DFT results

ZrPd₆Sn in Fm-3m, #225, (111) face by r2SCAN => surface energy 1.51 J/m²
Sn₂Ta₂O₇ in C2/c, #15, (11-1) face by r2SCAN+rVV10 => surface energy 0.90 J/m²
Cu₃OCl₂ in Imm2, #44, (010) face by r2SCAN => surface energy 0.09 J/m²
Ni₅AlP in P4/mmm, #123, (113) face, no spin by r2SCAN => surface energy 1.92 J/m²
Zr₃GaN in Cmcm, #63, (001) face by r2SCAN => surface energy 2.07 J/m²
TlPa3O8 in R-3m, (0001) surface by r2SCAN+rVV10 => surface energy 0.37 J/m²
BaY₂F₈ in C2/m, #12, (100) face by r2SCAN => surface energy 0.56 J/m²
Cu₂HgGeSeS₃ in Cm, #8, (001) face by r2SCAN => surface energy 0.35 J/m²
LiNbO3-type MgTiO₃, (11-20) face by r2SCAN => surface energy 1.55 J/m²
Na₅WSbSe₈ in Pnc2, #30, (001) face by r2SCAN+rVV10 => surface energy 0.25 J/m²
Sc15VReRu8Pt7 in R3m, (11-20) surface by PBEsol => surface energy 2.01 J/m²
Li₆Cu₄MgZn₄Si₅S₂₀ in I-4, #82, (120) face by r2SCAN => surface energy 0.60 J/m²